Computed values

Crystal; Space group; Theory; Remark; Minimum same-k energy spacing from the lowest conduction band to the next near the conduction band minimum in HSE06 [eV]
beta-Ga2O3; C2/m; HSE06 hybrid DFT; or more; 3